Calculated properties

Compound  Symmetry  Case  Method  Remark  Surface energy [J/m²]
o-HfO₂(100) slab  Pca2₁, orthorhombic  d_slab = 10.5 Å  DFT-PBE  doubtful: the cells may differ in a second way, such as a distortion that only some of them made, so their differences needn't come from the stated change  1.3